First-principles data

Compound  Space group  System  Functional  Remark  Specific surface energy [J m-2]
δ-lithium metaaluminate(110) surface  -  5.5 Å thick  HSE06  -  1.95
Pt₈V(110) surface  I4/mmm  5.9 Å thick  HSE06  doubtful: it includes the strain energy of another functional's geometry  1.84